Simulation summary

the reaction Ru(hfac)2(CO)2* → Ru(CF3C(O)CC(CF3)O)(hfac)(CO)2* + H* on Ru(0001) precovered with 0.6 hfac per nm², 1.59 nm² cell, hfac: hexafluoroacetylacetonate | harmonic transition-state theory on r2SCAN+rVV10//rev-vdW-DF2 (remark: the same calculation in rev-vdW-DF2 missed its lab check on clean surfaces' barriers; an adsorbed state may be short-lived; may be too fast, as any rise to the separated fragments isn't counted) | log10 of the forward rate constant in s⁻¹ (200 °C): 5.1 | log10 of the forward rate constant in s⁻¹ (300 °C): 6.6 | log10 of the forward rate constant in s⁻¹ (400 °C): 7.6
splitting of surface-bound NbBr5 into adsorbed NbBr4 and one bromine adatom on the silicon-terminated (10-12) face of NbSi2 precovered with 7.8 chlorine atoms per square nanometer, surface cell area 1.53 nm² | harmonic transition-state theory on rev-vdW-DF2 (remark: this method missed its lab check on clean surfaces' barriers; the surface itself rearranges; an adsorbed state may be short-lived; the layer has a lower arrangement that the search missed; the layer rearranges into a higher form than its reference, and a lower one may exist; may be too fast, as any rise to the separated fragments isn't counted) | log10 of the forward rate constant in s⁻¹ (200 °C): 6.3 | log10 of the forward rate constant in s⁻¹ (300 °C): 7.5 | log10 of the forward rate constant in s⁻¹ (400 °C): 8.2
reaction MoCp(CO)* → Mo(CO)* + (Cp)* on Mo(111) | harmonic transition-state theory on RPBE//rev-vdW-DF2 (remark: an adsorbate's ring lies on the surface, and has nearly left its metal) | log10 of the forward rate constant in s⁻¹ (200 °C): 4.4 | log10 of the forward rate constant in s⁻¹ (300 °C): 5.9 | log10 of the forward rate constant in s⁻¹ (400 °C): 6.9
surface reaction of hexafluoroacetylacetonate* with O* forming CF3C(O)CC(CF3)O* + OH* on the Ir(100) surface, hfac: hexafluoroacetylacetonate | harmonic transition-state theory on rev-vdW-DF2 (remark: this method missed its lab check on barriers; the barrier may be too low, as DFT didn't follow the whole path) | log10 of the forward rate constant in s⁻¹ (200 °C, per site at unit coverages): 4.3 | log10 of the forward rate constant in s⁻¹ (300 °C, per site at unit coverages): 5.8 | log10 of the forward rate constant in s⁻¹ (400 °C, per site at unit coverages): 6.8 | log10 of the backward rate constant in s⁻¹ (300 °C, per site at unit coverages): 3.6
the reaction AlH3(N(CH3)3)* → AlH2(N(CH3)3)* + H* on Al-terminated γ-TiAl(110) precovered with 3.7 N(CH3)2 per nm², 1.37 nm² cell | harmonic transition-state theory on RPBE//rev-vdW-DF2 (remark: the layer rearranges into a higher form than its reference, and a lower one may exist; an adsorbed state may be short-lived; may be too fast, as any rise to the separated fragments isn't counted; the reactant is unbound in this method, so this means little) | log10 of the forward rate constant in s⁻¹ (200 °C): 12.8 | log10 of the forward rate constant in s⁻¹ (300 °C): 12.9 | log10 of the forward rate constant in s⁻¹ (400 °C): 12.9
I-transfer step SiI3N(C(CH3)(NCH(CH3)2))(CH(CH3)2)* → SiI2N(C(CH3)(NCH(CH3)2))(CH(CH3)2)* + I* on the Ni/Si-terminated NiSi(010) surface (axes b < a < c) | harmonic transition-state theory on r2SCAN+rVV10//rev-vdW-DF2 (remark: the same calculation in rev-vdW-DF2 missed its lab check on barriers; the surface itself rearranges; a lower, chelated state may have been missed) | log10 of the forward rate constant in s⁻¹ (200 °C): 10.3 | log10 of the forward rate constant in s⁻¹ (300 °C): 10.5 | log10 of the forward rate constant in s⁻¹ (400 °C): 10.6
the reaction C2* → 2 C* on Mo/Si-terminated tetragonal MoSi2(110) | harmonic transition-state theory on r2SCAN+rVV10//rev-vdW-DF2 (remark: the same calculation in rev-vdW-DF2 missed its lab check on barriers; a much lower path may exist) | log10 of the forward rate constant in s⁻¹ (200 °C): -10.1 | log10 of the forward rate constant in s⁻¹ (300 °C): -6.0 | log10 of the forward rate constant in s⁻¹ (400 °C): -3.1 | log10 of the backward rate constant in s⁻¹ (300 °C, per site at unit coverages): -10.4
loss of one H atom from adsorbed CH3CH2OH to the Pt(111) surface, leaving CH3CHOH* and H* | harmonic transition-state theory on optB88-vdW//rev-vdW-DF2 (remark: the same calculation in rev-vdW-DF2 missed its lab check on barriers) | log10 of the forward rate constant in s⁻¹ (200 °C): 7.3 | log10 of the forward rate constant in s⁻¹ (300 °C): 8.3 | log10 of the forward rate constant in s⁻¹ (400 °C): 9.0 | log10 of the backward rate constant in s⁻¹ (300 °C, per site at unit coverages): 5.6 | log10 of the reaction probability per collision from the gas (300 °C): -1.9
the reaction Al(C2H5)2* + CuI* → Al(C2H5)2I* + Cu* on Al/Cu-terminated θ-CuAl2(101) | harmonic transition-state theory on RPBE//rev-vdW-DF2 | log10 of the forward rate constant in s⁻¹ (200 °C, per site at unit coverages): 9.5 | log10 of the forward rate constant in s⁻¹ (300 °C, per site at unit coverages): 9.9 | log10 of the forward rate constant in s⁻¹ (400 °C, per site at unit coverages): 10.1
reaction Ni(Me-amd)* + H* → Ni* + HMe-amd* on Al-terminated NiAl(100), HMe-amd: N,N'-dimethylacetamidine, Me-amd: N,N'-dimethylacetamidinate | harmonic transition-state theory on r2SCAN+rVV10//rev-vdW-DF2 (remark: the same calculation in rev-vdW-DF2 missed its lab check on barriers) | log10 of the forward rate constant in s⁻¹ (200 °C, per site at unit coverages): -2.5 | log10 of the forward rate constant in s⁻¹ (300 °C, per site at unit coverages): 0.2 | log10 of the forward rate constant in s⁻¹ (400 °C, per site at unit coverages): 2.1 | log10 of the backward rate constant in s⁻¹ (300 °C, per site at unit coverages): 2.8
the reaction RhH(PF3)4* → RhH(PF3)3* + PF3* on Rh(111) precovered with 7.6 H per nm², 1.57 nm² cell | harmonic transition-state theory on rev-vdW-DF2 (remark: this method missed its lab check on clean surfaces' barriers; may be too fast, as any rise to the separated fragments isn't counted) | log10 of the forward rate constant in s⁻¹ (200 °C): 12.3 | log10 of the forward rate constant in s⁻¹ (300 °C): 12.3 | log10 of the forward rate constant in s⁻¹ (400 °C): 12.3 | log10 of the reaction probability per collision from the gas (300 °C, if the layer doesn't block it): 0.0
Al(CH3CH(CH2)CH3)(Me-amd)* → Al(CH3CH(CH2)CH3)* + Me-amd* on the Al/Ru-terminated RuAl(110) surface, Me-amd: N,N'-dimethylacetamidinate | harmonic transition-state theory on r2SCAN+rVV10//rev-vdW-DF2 (remark: the same calculation in rev-vdW-DF2 missed its lab check on barriers; the slab's lower magnetic state isn't used) | log10 of the forward rate constant in s⁻¹ (200 °C): 9.0 | log10 of the forward rate constant in s⁻¹ (300 °C): 9.5 | log10 of the forward rate constant in s⁻¹ (400 °C): 9.9 | log10 of the backward rate constant in s⁻¹ (300 °C, per site at unit coverages): 11.1